Formula; Space group; Case; Theory; Nearest-neighbour F–Ge distance, charge state +1 [angstrom]; Displacement of F from the lattice site in charge state +1 [angstrom]; Nearest-neighbour F–Ge distance, charge state -1 [angstrom]; Displacement of F from the lattice site in charge state -1 [angstrom]
Ge4S3Se; P-1; F_Se center, ordered phase of the alloy; DFT-HSE06; 2.06; 0.70; 1.84; 1.01